Simulation summary

At the r2SCAN level, Co6CuAg [Pmm2] shows a density ρ of 9.281 g/cm3, a mean NN distance of 2.455 Å, a lattice parameter along the a axis of 4.114 Å, a unit cell dimension b of 5.186 Å, a c of 4.402 Å and an average distance d_avg from Ag to the 12 nearest atoms of 2.606 Å.

According to r2SCAN, Mo2Co2IrSi4 [Cm] has a density ρ of 7.848 g/cm3, a mean NN distance of 2.368 Å, a lattice parameter along the a axis of 12.91 Å, a unit cell dimension b of 3.941 Å, a c of 5.627 Å and an interaxial angle β in the conventional cell of 114.7 degrees.